formula & symmetry & case & functional & remark & result & measured \\
\hline
delta-tungsten mononitride & - & - & PBE & - & frequency of the lowest Γ-point optical mode (negative values denote imaginary frequencies) 453.0 cm^-1 & - \\
cuprite (red copper oxide) & - & - & rigid-ion Morse (force field) & - & frequency of the lowest Γ-point optical mode (negative values denote imaginary frequencies) -32.60 cm^-1 & - \\
tetragonal NbO2 (niobium(IV) oxide) & P4_2/mnm, No. 136 & fixed VO2 cell & PET-OMat-S (machine-learned potential) & doubtful: it relaxed to a cell whose proportions differ from the given one's by over 8% & frequency of the lowest Γ-point optical mode (negative values denote imaginary frequencies) -196.0 cm^-1 & - \\
ScInGa2O6 & P-3m1 & - & SevenNet-l3i5+D3(BJ) (machine-learned potential) & - & frequency of the lowest Γ-point optical mode (negative values denote imaginary frequencies) 94.33 cm^-1 & - \\
Hg6SSe5 & P3m1 & - & AM05 & - & frequency of the lowest Γ-point optical mode (negative values denote imaginary frequencies) 20.31 cm^-1 & - \\
rhombohedral PbZnSe2 & R-3m, No. 166 & ε_biax = -3.6% in the (0001) plane & revPBE+D3(BJ) & doubtful: the pseudopotential, basis or grid may have caused an error & frequency of the lowest Γ-point optical mode (negative values denote imaginary frequencies) -103.3 cm^-1 & - \\
cubic trilithium bismuthide & - & - & PBEsol & - & frequency of the lowest Γ-point optical mode (negative values denote imaginary frequencies) 167.9 cm^-1 & - \\
cubic K2SnCl6 & Fm-3m & - & PBE & - & frequency of the lowest Γ-point optical mode (negative values denote imaginary frequencies) -41.89 cm^-1 & - \\
rhombohedral GaBP2 & R3m, No. 160 & - & PBE & - & frequency of the lowest Γ-point optical mode (negative values denote imaginary frequencies) 72.66 cm^-1 & - \\
tetragonal La2O2Te (lanthanum oxytelluride) & I4/mmm, No. 139 & - & PBE & - & frequency of the lowest Γ-point optical mode (negative values denote imaginary frequencies) 66.64 cm^-1; average high-frequency dielectric constant 7.047 & - \\
trigonal BeZnSeTe & P3m1, No. 156 & - & PBEsol & - & frequency of the lowest Γ-point optical mode (negative values denote imaginary frequencies) 61.69 cm^-1 & - \\
monoclinic HfMoO5 & Pm, No. 6 & - & PET-MAD-S 1.6+D3(BJ) (machine-learned potential) & - & frequency of the lowest Γ-point optical mode (negative values denote imaginary frequencies) -282.0 cm^-1 & - \\
tetragonal FeCoPt & I4mm, No. 107 & - & PET-OMat-S (machine-learned potential) & - & frequency of the lowest Γ-point optical mode (negative values denote imaginary frequencies) 115.4 cm^-1 & - \\
WC-type chromium monocarbide & - & ε_biax = -3% in the (0001) plane & PBEsol & - & frequency of the lowest Γ-point optical mode (negative values denote imaginary frequencies) 622.9 cm^-1 & - \\
tetragonal GaSc4Al2N7 & I4mm, No. 107 & - & PET-MAD-S 1.6 (machine-learned potential) & - & frequency of the lowest Γ-point optical mode (negative values denote imaginary frequencies) -58.90 cm^-1 & - \\
LiAu7O4 & C2/m & - & PBEsol & - & frequency of the lowest Γ-point optical mode (negative values denote imaginary frequencies) -110.9 cm^-1 & - \\
cubic In4SbAs3 & P-43m, No. 215 & - & PET-OMAD-S (machine-learned potential) & - & frequency of the lowest Γ-point optical mode (negative values denote imaginary frequencies) 47.17 cm^-1 & - \\
hcp metallic silver & - & - & r²SCAN & - & frequency of the lowest Γ-point optical mode (negative values denote imaginary frequencies) 68.94 cm^-1 & - \\
hexagonal diamond elemental silicon & P6_3/mmc, No. 194 & ε_biax = -2.25% in the (0001) plane & PBEsol & - & frequency of the lowest Γ-point optical mode (negative values denote imaginary frequencies) 91.81 cm^-1; average high-frequency dielectric constant 13.47 & unstrained Si (cubic, Fd-3m): electronic permittivity = 11.7 \\
trigonal MoSiC2 & P3m1, No. 156 & +3% [0001] uniaxial strain & PET-OMat-S (machine-learned potential) & - & frequency of the lowest Γ-point optical mode (negative values denote imaginary frequencies) 169.9 cm^-1 & - \\
trigonal Mn2FeO3 & P-3m1, No. 164 & - & SevenNet-0 (machine-learned potential) & - & frequency of the lowest Γ-point optical mode (negative values denote imaginary frequencies) -108.0 cm^-1 & - \\
BiPb2TaO6 & Amm2 & - & PBE & - & frequency of the lowest Γ-point optical mode (negative values denote imaginary frequencies) 37.57 cm^-1 & - \\
CdInAlO4 & R3m & - & MACE-MPA-0 (machine-learned potential) & - & frequency of the lowest Γ-point optical mode (negative values denote imaginary frequencies) 71.96 cm^-1 & - \\
fluorite-type Al2Cu & - & - & PBE+D3(BJ) & - & frequency of the lowest Γ-point optical mode (negative values denote imaginary frequencies) 273.8 cm^-1 & - \\